First-principles data

OFR2 predicts that Hf4Ta4MnFe7 in P-43m, no. 215 has an enthalpy of formation of -0.24 eV/atom.